DFT results

Formula, Space group, Case, Theory, Result
Sr2CuO2I, Pmmn, -, r2SCAN+rVV10, density 4.41 g/cc; decomposition energy (negative if stable) 79 meV/atom; crystal binding energy relative to isolated atoms 4.65 eV per atom
Rb2MoO4, Pnma, -, DFT-r2SCAN, total magnetic moment per atom 0.00 Bohr magnetons per atom
LaPt, Cmcm, -, DFT-r2SCAN, total magnetic moment per atom 0.00 Bohr magnetons per atom
ZrScCN, "P4/nmm, tetragonal", -, DFT-r2SCAN, density 5.47 g/cc; decomposition energy (negative if stable) 45 meV/atom; crystal binding energy relative to isolated atoms 7.08 eV per atom; density of states at the Fermi level 0.07 per eV per atom
TaAg₂NaS₄, "I4̄2m, tetragonal", -, r2SCAN+rVV10, total magnetic moment per atom 0.00 Bohr magnetons per atom
B2 ZnY, -, face: (1 0 0), DFT-r2SCAN, weighted surface energy of the Wulff shape 1.21 J m-2; flatness of the Wulff construction 1; degree of elongation of the equilibrium particle shape 1; sphericity of the Wulff shape 0.95; energy of formation for a particle 5 nanometres in size -0.169 eV per atom; {100} Wulff area fraction 5 %
Cu₂As₄S₃Cl₂, "P2₁/m, monoclinic", -, r2SCAN+rVV10, sliding barrier ΔE_slide 14.08 meV Å⁻²; sliding energy barrier (higher value if there are two interlayer gaps) 14.98 meV Å⁻²
CoAgS₂, "R3m, rhombohedral", -, r2SCAN+rVV10, total magnetic moment per atom 0.00 Bohr magnetons per atom
BiYPbO₆, "P312, trigonal", -, DFT-r2SCAN, mean atomic volume 14.3 Å³ per atom
ZrAsP, "P4/nmm, tetragonal", -, DFT-r2SCAN, mean atomic volume 17.9 Å³ per atom
LaCuBC, P4/nmm, -, DFT-r2SCAN, mean atomic volume 14.4 Å³ per atom
SnThCl₆, "P6̄, hexagonal", -, DFT-HSE06, computed smallest valence-to-conduction band separation at the same k-point 4.33 eV
TiP2, Pnma, (210) surface, DFT-r2SCAN, γ_surf 1.10 J m-2
"Si: silicon with 3 C, 1 O and 1 H added, in charge state −1, structure f2b5e7", -, -, our DFT code (PBEsol), total energy change from the initial state -1.17 eV
Rh₆Ce₂Ba(0001) slab, "R3̄m, rhombohedral", alternative termination, DFT-PBE, γ_surf 0.61 J m-2
"crystal of InP with zinc doping of 10^18.3 per cm³, thermally annealed at 475 °C following 475 °C growth at anion share 0.33 under hydrogen at 10^−1 bar", -, -, VASP (PBEsol with hybrid band edges), log10 hole carrier concentration (cm-3) 17.06; acceptor energy level 0.0341 eV; log10(compensating charge concentration [cm^-3]) 17.9; supersaturation in energy terms 0.0826 eV